Computed values

According to rev-vdW-DF2, cyclo[C(CH2CH3)(O)CHCCHCH] adsorbed on Ir(211) has a shortest bond from adsorbate O to surface Ir of 1.95 Å, a shortest bond from adsorbate C to surface Ir of 2.10 Å, a longest C-C bond length within the adsorbate of 1.56 Å and a C-O bond length within the adsorbate of 1.43 Å.